{"compound": "perovskite SrTiO3:Na,Ta (2 Na_Sr + 2 Ta_Ti per 8 f.u.)", "system": "one special quasirandom structure, stress-free", "method": "r²SCAN+rVV10", "remark": "not checked against measurements", "energy relative to 0.75 perovskite SrTiO3 + 0.25 perovskite NaTaO3 [meV per formula unit]": 66.8}